{"compound": "CH3 adsorbed on Ru(0001) precovered with 1.9 (Cp) per nm²", "system": "1.59 nm² cell", "method": "RPBE//rev-vdW-DF2", "remark": "the same calculation in rev-vdW-DF2 missed its lab check on clean surfaces", "surface binding energy of the adsorbate, Eb (negative if bound) [eV]": -1.57}
{"compound": "SiMe3(NMe2) adsorbed on bare amorphous HfO2", "system": "coverage 0.84 per nm², intact", "method": "HSE06-D3//r2SCAN+rVV10", "remark": "not checked against measurements; one small patch, and a learned potential made the glass", "adsorption energy, negative when adsorption is favourable [eV]": -1.94}
{"compound": "adsorbed C2H6 on Al/Ru-terminated RuAl(110)", "method": "RPBE//rev-vdW-DF2", "remark": "the same calculation in rev-vdW-DF2 missed its lab check", "surface binding energy of the adsorbate, Eb (negative if bound) [eV]": 0.20, "E_form using CH4 gas and H2 gas as references [eV]": 1.02}
{"compound": "ZnEt2 adsorbed on a free monolayer of MoSe2", "system": "coverage 0.66 per nm², intact", "method": "RPBE-D3//r2SCAN+rVV10", "remark": "not checked against measurements", "adsorption energy, negative when adsorption is favourable [eV]": -0.63}
{"compound": "CH3CHO on the (111) surface of platinum", "method": "optB88-vdW//rev-vdW-DF2", "remark": "the same calculation in rev-vdW-DF2 missed its lab check", "surface binding energy of the adsorbate, Eb (negative if bound) [eV]": -0.57, "formation energy w.r.t. CH4(g) + H2O(g) + H2(g) [eV]": 1.92}
{"compound": "CH2CCHCCH adsorbate on Al/Cu-terminated η2-CuAl(001) slab (axes b < c < a)", "method": "optB88-vdW//rev-vdW-DF2", "remark": "the same calculation in rev-vdW-DF2 missed its lab check", "surface binding energy of the adsorbate, Eb (negative if bound) [eV]": -3.25, "E_form using CH4 gas and H2 gas as references [eV]": 5.98}
{"compound": "SiH4 on Mo(321) in the presence of preadsorbed acac (1.8 ligands/nm²)", "system": "1.67 nm² cell, acac: acetylacetonate", "method": "RPBE//rev-vdW-DF2", "remark": "the same calculation in rev-vdW-DF2 missed its lab check on clean surfaces; an adsorbed state may be short-lived; it may split as it lands; the layer has a lower arrangement that the search missed", "surface binding energy of the adsorbate, Eb (negative if bound) [eV]": -0.74}
{"compound": "Al(CH3)F2 adsorbed on Rh(100)", "method": "r2SCAN+rVV10//rev-vdW-DF2", "remark": "the same calculation in rev-vdW-DF2 missed its lab check; some starts fell apart, so it may be short-lived", "surface binding energy of the adsorbate, Eb (negative if bound) [eV]": -1.62, "formation energy taking Al(s), CH4(g), HF(g) and H2(g) as the reference states [eV]": -3.65}
{"compound": "MoF5 on Si-terminated Mo3Si(110) with 5.9 preadsorbed CH3 per nm²", "system": "slab cell with a surface area of 1.35 nm²", "method": "optB88-vdW//rev-vdW-DF2", "remark": "the same calculation in rev-vdW-DF2 missed its lab check on clean surfaces; the layer rearranges into a higher form than its reference, and a lower one may exist", "surface binding energy of the adsorbate, Eb (negative if bound) [eV]": -2.13}
{"compound": "SrO-terminated tetragonal SrTiO3(001), hydroxylated with 3.3 two-Sr-bridging OH and 3.3 lattice OH per nm², with PH3 adsorbed", "system": "coverage 0.83 × 10¹⁴ cm⁻², molecular state", "method": "ωB97M-V//r2SCAN+rVV10", "remark": "not checked against measurements; the real surface's reconstruction is left out; the surface is metastable, as it has a lower form", "adsorption energy, negative when adsorption is favourable [eV]": -0.40}
{"compound": "WCl6 adsorbate on a tetragonal WSi2(112) slab with Si termination and a pre-existing H adlayer of 7.2 atoms nm⁻²", "system": "slab cell with a surface area of 1.24 nm²", "method": "rev-vdW-DF2", "remark": "this method missed its lab check on clean surfaces; the layer rearranges into a higher form than its reference, and a lower one may exist; a ligand has nearly left the adsorbed molecule", "surface binding energy of the adsorbate, Eb (negative if bound) [eV]": -1.91}
{"compound": "SiHCl3 on Si-terminated TaSi2(10-12) with 3.9 preadsorbed N(CH3)2 per nm²", "system": "slab cell with a surface area of 1.53 nm²", "method": "optB88-vdW//rev-vdW-DF2", "remark": "the same calculation in rev-vdW-DF2 missed its lab check on clean surfaces", "surface binding energy of the adsorbate, Eb (negative if bound) [eV]": -0.48}